DFT results

With r²SCAN, we obtain for hexagonal yttrium chromium gallium germanide Y3CrGa3Ge2 in P-62m a nearest neighbours (Cr–Ga) of 2.69 Å, a nearest neighbours (Ga–Ge) of 2.73 Å and a nearest neighbours (Y–Cr) of 2.90 Å.

Calculations on Na2Mn(SeO4)2·2H2O in P21/c with r²SCAN+U shifted to the HSE06 gap yield a refractive index at long wavelengths of 1.66, an electronic permittivity of 2.74, a refractive index at 589 nm of 1.68, a birefringence at long wavelengths of 0.020, a birefringence at 589 nm of 0.021 and a Abbe number of 48.